With r2SCAN+rVV10, we obtain for the Cu_5 cluster on NH₂/H-terminated Si(100)-(2×1) (one NH₂ and one H per dimer, all NH₂ on the same side of the dimer row) (remark: this method missed its lab check; reactions weren't searched for, so a lower one may exist) a relative energy of the surface-bond-cleaving geometry versus the lowest-lying intact geometry of -0.62 eV.

Calculations on an Mn_6 cluster adsorbed on the α-cristobalite SiO₂(101) surface at a coverage of 4.9 single silanols/nm² with r2SCAN+rVV10 (remark: this method missed its lab check; reactions weren't searched for, so a lower one may exist) yield a relative energy of the surface-bond-cleaving geometry versus the lowest-lying intact geometry of -1.75 eV.

Calculations on a 4-atom Rh cluster on monolayer 1T-PtSe2 with r2SCAN+rVV10 (remark: this method missed its lab check; reactions weren't searched for, so a lower one may exist) yield a relative energy of the surface-bond-cleaving geometry versus the lowest-lying intact geometry of -2.50 eV.

With r2SCAN+rVV10, we obtain for 2-atom W nucleus on a substrate-free MoS₂ monolayer with one S vacancy for every 16 top S sites (remark: this method missed its lab check; reactions weren't searched for, so a lower one may exist) a relative energy of the surface-bond-cleaving geometry versus the lowest-lying intact geometry of -0.86 eV.